dimolybdenum carbide (Mo2C) (#60), -1% isotropic strain within the (001) plane / MACE-MPA-0 (machine-learned potential) / energy relative to the unstrained cell: 3.789 meV/atom / mean in-plane stress, positive in tension: -4.900 GPa